DFT results

* bare noncrystalline HfO2, reaction O-[C3H9Si]* + Hf(NMe2)4 → O-Hf(NMe2)3* + [C3H9Si]NMe2 (Hf(NMe2)4 = tetrakis(dimethylamido)hafnium) at a full inhibitor layer of (dimethylamino)trimethylsilane (bound by SiMe3(NMe2) → SiC3H9* + C2H6N*; 0.8 per nm²), 1.19 nm² slab cell, gas phase at 10 Pa: transition-state theory on r2SCAN+rVV10 (remark: not checked against measurements; one patch of a glass that a learned potential made; with estimated vibrations) Arrhenius activation energy Ea with the adsorbed state as initial state, T = 250 °C 1.40 eV, log₁₀ of the Arrhenius prefactor for the surface reaction starting from the adsorbed state, in s⁻¹, at 250 °C 13.1, log10[k(250 °C)/s⁻¹] for the adsorbed precursor state reacting -0.4, log kb (base 10, backward reaction, s⁻¹) at 250 °C -1.0, log10 of the reactive sticking coefficient at 250 °C -7.1